Simulation summary

PET-OMAD-S (machine-learned potential) gives MgSbSe2I (#12) a modulus of rigidity (Hill average) of 19.20 GPa, a VRH Young's modulus of 48.11 GPa, a polycrystalline Poisson's ratio ν (Hill average) of 0.253, a longitudinal acoustic velocity (polycrystalline average) of 3.298 km/s, a shear sound speed (polycrystalline) of 1.896 km/s and an elastic-constant Debye temperature TD of 209.5 K. PET-OMat-S (machine-learned potential) gives Nb2Co3Ir (#166) a modulus of rigidity (Hill average) of 109.0 GPa, a VRH Young's modulus of 282.2 GPa, a c11 of 383.9 GPa, a c12 of 151.3 GPa, a c13 of 164.4 GPa and a c33 of 339.3 GPa. MACE-MPA-0 (machine-learned potential) gives Na6GeSO8 (#141) a modulus of rigidity (Hill average) of 19.25 GPa, a VRH Young's modulus of 50.35 GPa, a c11 of 74.16 GPa, a c12 of 33.79 GPa, a c13 of 35.82 GPa and a c33 of 46.10 GPa. DFT (PBEsol) predicts that LiTcO4 (#63) has a modulus of rigidity (Hill average) of 19.56 GPa, a VRH Young's modulus of 47.02 GPa, a median energy of optical transitions of 6.241 eV, a polycrystalline Poisson's ratio ν (Hill average) of 0.202 and a longitudinal acoustic velocity (polycrystalline average) of 3.825 km/s. DFT (r2SCAN) gives Cs2KHfOF5 (#107) a modulus of rigidity (Hill average) of 18.90 GPa, a VRH Young's modulus of 48.58 GPa, a c11 of 60.12 GPa, a c12 of 34.58 GPa and a c13 of 19.80 GPa. PET-OMAD-S (machine-learned potential) gives BaZnCdGa2 (#44) a modulus of rigidity (Hill average) of 24.54 GPa, a VRH Young's modulus of 62.90 GPa, a polycrystalline Poisson's ratio ν (Hill average) of 0.281, a longitudinal acoustic velocity (polycrystalline average) of 3.486 km/s, a shear sound speed (polycrystalline) of 1.922 km/s and an elastic-constant Debye temperature TD of 225.1 K. DFT (PBEsol) predicts that Sr3Bi2 (#148) has a modulus of rigidity (Hill average) of 17.14 GPa, a VRH Young's modulus of 42.91 GPa, a c11 of 56.91 GPa, a c12 of 22.44 GPa, a c13 of 14.86 GPa and a c33 of 44.47 GPa. PET-OMAD-S+D3(BJ) (machine-learned potential) predicts that AlPGeS (#156) (in the AlPSiS lattice) has a modulus of rigidity (Hill average) of 37.98 GPa, a VRH Young's modulus of 93.91 GPa, a c11 of 142.4 GPa, a c12 of 32.59 GPa, a c13 of 23.09 GPa and a c33 of 100.9 GPa. DFT (r2SCAN) predicts that RbMgCrF6 (#149) has a modulus of rigidity (Hill average) of 18.36 GPa, a VRH Young's modulus of 48.11 GPa, a c11 of 84.83 GPa, a c12 of 40.71 GPa, a c13 of 24.91 GPa and a c33 of 50.02 GPa. PET-MAD-S 1.6 (machine-learned potential) predicts that C7Si5 (Pm) has a modulus of rigidity (Hill average) of 190.5 GPa, a VRH Young's modulus of 443.9 GPa, a polycrystalline Poisson's ratio ν (Hill average) of 0.165, a longitudinal acoustic velocity (polycrystalline average) of 11.95 km/s, a shear sound speed (polycrystalline) of 7.564 km/s and an elastic-constant Debye temperature TD of 1177 K. SevenNet-0 (machine-learned potential) gives FeCuGa2 (#123) a modulus of rigidity (Hill average) of 29.64 GPa, a VRH Young's modulus of 81.84 GPa, a c11 of 150.7 GPa, a c12 of 86.90 GPa, a c13 of 104.4 GPa and a c33 of 134.3 GPa. DFT (r2SCAN) gives CsSrP (#129) (in the CsCaP lattice) a modulus of rigidity (Hill average) of 11.25 GPa, a VRH Young's modulus of 30.11 GPa, a c11 of 50.34 GPa, a c12 of 19.48 GPa and a c13 of 22.50 GPa. DFT (r2SCAN) predicts that Ga6P2AsSb3 (#156) has a modulus of rigidity (Hill average) of 40.02 GPa, a VRH Young's modulus of 99.09 GPa, a c11 of 119.8 GPa, a c12 of 38.32 GPa, a c13 of 25.81 GPa and a c33 of 148.5 GPa. MACE-MPA-0 (machine-learned potential) predicts that VCu6In (#123) (remark: not the ground state) has a modulus of rigidity (Hill average) of 37.47 GPa, a VRH Young's modulus of 101.3 GPa, a c11 of 152.3 GPa, a c12 of 89.49 GPa, a c13 of 107.0 GPa and a c33 of 117.3 GPa. MACE-MPA-0 (machine-learned potential) predicts that MnFe3CoNi3 (Imm2) has a modulus of rigidity (Hill average) of 77.29 GPa, a VRH Young's modulus of 198.2 GPa, a polycrystalline Poisson's ratio ν (Hill average) of 0.282, a longitudinal acoustic velocity (polycrystalline average) of 5.556 km/s, a shear sound speed (polycrystalline) of 3.061 km/s and an elastic-constant Debye temperature TD of 449.8 K. SevenNet-l3i5 (machine-learned potential) predicts that BaIrAlO6 (#162) has a modulus of rigidity (Hill average) of 29.34 GPa, a VRH Young's modulus of 77.76 GPa, a maximum phonon frequency at Γ (simulation cell) of 615.8 cm-1, a total-energy difference E − E(ordered P312) of 106.6 meV atom⁻¹, a polycrystalline Poisson's ratio ν (Hill average) of 0.325 and a longitudinal acoustic velocity (polycrystalline average) of 4.481 km/s. PET-OMat-S (machine-learned potential) gives Hf3ScGe4Sb4 (#2) a modulus of rigidity (Hill average) of 53.36 GPa, a VRH Young's modulus of 132.7 GPa, a maximum phonon frequency at Γ (simulation cell) of 227.7 cm-1, a total-energy difference E − E(ordered I4mm) of 2.663 meV atom⁻¹, a polycrystalline Poisson's ratio ν (Hill average) of 0.243 and a longitudinal acoustic velocity (polycrystalline average) of 4.207 km/s. SevenNet-l3i5 (machine-learned potential) gives Rh3Ag2 (R-3m) a modulus of rigidity (Hill average) of 41.01 GPa, a VRH Young's modulus of 113.5 GPa, a c11 of 239.9 GPa, a c12 of 136.3 GPa, a c13 of 111.7 GPa and a c33 of 261.0 GPa. SevenNet-0 (machine-learned potential) predicts that La3Pd4Cd4 (#71) has a modulus of rigidity (Hill average) of 11.76 GPa, a VRH Young's modulus of 33.45 GPa, a polycrystalline Poisson's ratio ν (Hill average) of 0.422, a longitudinal acoustic velocity (polycrystalline average) of 3.241 km/s, a shear sound speed (polycrystalline) of 1.192 km/s and an elastic-constant Debye temperature TD of 140.6 K. GFN1-xTB (tight binding) gives In2GaAlP4 (P3m1) a modulus of rigidity (Hill average) of 29.97 GPa, a VRH Young's modulus of 78.71 GPa, a c11 of 110.2 GPa, a c12 of 50.53 GPa, a c13 of 42.11 GPa and a c33 of 144.4 GPa. MACE-MPA-0 (machine-learned potential) predicts that Pt3Pb7 (#229) has a modulus of rigidity (Hill average) of 12.09 GPa, a VRH Young's modulus of 34.12 GPa, a c11 of 77.67 GPa, a c12 of 57.10 GPa, a c44 of 13.47 GPa and a polycrystalline Poisson's ratio ν (Hill average) of 0.411. MEAM (force field) gives TiNi3 (#11) a modulus of rigidity (Hill average) of 72.00 GPa, a VRH Young's modulus of 185.7 GPa, a total energy with respect to the I4/mmm structure of -21.95 meV atom⁻¹, a polycrystalline Poisson's ratio ν (Hill average) of 0.289, a longitudinal acoustic velocity (polycrystalline average) of 5.619 km/s and a shear sound speed (polycrystalline) of 3.059 km/s. EAM (force field) gives Pt3Ag5 (#123) a modulus of rigidity (Hill average) of 39.77 GPa, a VRH Young's modulus of 108.1 GPa, a total energy with respect to the R-3m structure of -191.8 meV atom⁻¹, a polycrystalline Poisson's ratio ν (Hill average) of 0.359, a longitudinal acoustic velocity (polycrystalline average) of 3.536 km/s and a shear sound speed (polycrystalline) of 1.658 km/s. hybrid DFT (HSE06) predicts that MnGe2 (#139) (remark: doubtful) has a modulus of rigidity (Hill average) of 26.07 GPa, a VRH Young's modulus of 68.56 GPa, a c11 of 83.55 GPa, a c12 of 37.26 GPa, a c13 of 48.98 GPa and a c33 of 141.2 GPa. MACE-MPA-0 (machine-learned potential) predicts that Ta4RhIn (#97) (remark: doubtful: the cell is unstable against strain in DFT) has a modulus of rigidity (Hill average) of 20.53 GPa, a VRH Young's modulus of 59.62 GPa, a c11 of 251.5 GPa, a c12 of 203.8 GPa, a c13 of 159.1 GPa and a c33 of 328.6 GPa. PET-OMat-S (machine-learned potential) gives cubic NaTaO3 (#221) a modulus of rigidity (Hill average) of 109.3 GPa, a VRH Young's modulus of 275.9 GPa, a c11 of 436.0 GPa, a c12 of 71.50 GPa, a c44 of 76.66 GPa and a polycrystalline Poisson's ratio ν (Hill average) of 0.262. PET-OMat-S (machine-learned potential) predicts that AgLiWO4 (#82) (in the NaLiWO4 lattice) has a modulus of rigidity (Hill average) of 10.46 GPa, a VRH Young's modulus of 28.33 GPa, a c11 of 43.00 GPa, a c12 of 20.93 GPa, a c13 of 30.74 GPa and a c33 of 43.75 GPa. MACE-MPA-0 (machine-learned potential) predicts that MnGeF6 (P-1) has a modulus of rigidity (Hill average) of 24.56 GPa, a VRH Young's modulus of 59.65 GPa, a maximum phonon frequency at Γ (simulation cell) of 609.5 cm-1, a polycrystalline Poisson's ratio ν (Hill average) of 0.214, a longitudinal acoustic velocity (polycrystalline average) of 4.435 km/s and a shear sound speed (polycrystalline) of 2.674 km/s. PET-OMat-S (machine-learned potential) predicts that LaIrC2 (P41) has a modulus of rigidity (Hill average) of 48.22 GPa, a VRH Young's modulus of 130.9 GPa, a c11 of 221.2 GPa, a c12 of 100.9 GPa, a c13 of 111.9 GPa and a c33 of 308.2 GPa. PET-OMat-S (machine-learned potential) predicts that PtAgCu2Al6 (#156) has a modulus of rigidity (Hill average) of 45.35 GPa, a VRH Young's modulus of 119.3 GPa, a c11 of 171.5 GPa, a c12 of 86.39 GPa, a c13 of 58.23 GPa and a c33 of 221.7 GPa. PET-MAD-S 1.6 (machine-learned potential) gives Zr7C3N4 (#166) a modulus of rigidity (Hill average) of 148.5 GPa, a VRH Young's modulus of 362.2 GPa, a c11 of 408.6 GPa, a c12 of 112.9 GPa, a c13 of 129.5 GPa and a c33 of 377.6 GPa. PET-MAD-S 1.6 (machine-learned potential) gives Mg8Pt4Pd2LiZn (#10) a modulus of rigidity (Hill average) of 35.76 GPa, a VRH Young's modulus of 94.24 GPa, a polycrystalline Poisson's ratio ν (Hill average) of 0.318, a longitudinal acoustic velocity (polycrystalline average) of 4.022 km/s, a shear sound speed (polycrystalline) of 2.080 km/s and an elastic-constant Debye temperature TD of 276.2 K.